| Crystal | Space group | System | Method | Remark | Result |
|---|---|---|---|---|---|
| In4SiO8 | C2/m | at 16 GPa | PET-OMAD-S (machine-learned potential) | - | volume per atom 11.3 Å³ per atom |
| BiAsTe | Pnma | - | r2SCAN meta-GGA | doubtful | harmonic mean of the directional hole effective masses 0.205 m_0 |
| zirconium ruthenium silicide (ZrRuSi) | Pnma | - | MACE-MPA-0 (machine-learned potential) | - | heat of formation -0.93 eV atom⁻¹ |
| ZrPt2Se3Te3 | P31m | - | r2SCAN+D3(BJ) | - | calculated lowest direct bandgap 0.657 eV |
| CuAgIrBr6 | R3 | - | optPBE-vdW | doubtful: the smearing may have much effect on the result | net magnetization 0.10 μB per atom |
| Rb2O | I41/amd | - | HSE06 hybrid DFT | - | calculated VBM–CBM gap 0.76 eV |
| CrIr3 intermetallic | Pm-3m | +1.5% uniaxial strain along [111], other dimensions held | DFT (PBEsol) | - | density of states within about 0.2 eV of the Fermi energy 0.719 states/eV per atom; mean carrier speed at the Fermi energy 5.741 10⁵ m/s; spin polarisation in the vicinity of the Fermi level 40.94 %; largest local spin magnetic moment μ_spin 1.651 Bohr magnetons; strain-induced change in total energy 6.534 meV per atom; axial stress under uniaxial loading (tensile positive) 10.34 GPa |
| iron ruthenium silicide (Fe3Ru4Si) | I4/mmm | - | HISS | - | calculated VBM–CBM gap 0.00 eV |
| MgLa2HfO6 | R-3 | on the lattice of MgLa2GeO6 | vdW-DF-cx | - | calculated VBM–CBM gap 4.57 eV |
| gold nickel antimonide (Au5NiSb) | P4/mmm | - | HSE06 hybrid DFT | - | volume per atom 18.7 Å³ per atom |
| TaCo4Au intermetallic | F-43m | - | vdW-DF-C09 | - | density of states within about 0.2 eV of the Fermi energy 1.478 states/eV per atom; spin polarisation in the vicinity of the Fermi level -59.57 %; largest local spin magnetic moment μ_spin 0.724 Bohr magnetons |
| Sr3In2O5Se | P4/mmm | - | DFT-LDA | - | volume per atom 16.8 Å³ per atom |
| TiAl2 | I41/amd | at 15 GPa | r2SCAN meta-GGA | - | density of states within about 0.4 eV of the Fermi energy 0.373 states/eV per atom |
| ordered Cd0.25Zn0.5Hg0.25Se0.75Te0.25 | Cc | - | r2SCAN meta-GGA | - | me* 0.07 m_0 |
| lanthanum chromium boride (LaCrB4) | Cmmm | - | PET-OMat-S (machine-learned potential) | - | lowest zone-center optical phonon frequency (negative if imaginary) 158.4 cm-1 |
| ordered HgSn0.5Ge0.5P2 | I-4 | - | r2SCAN meta-GGA | - | K0 70 GPa |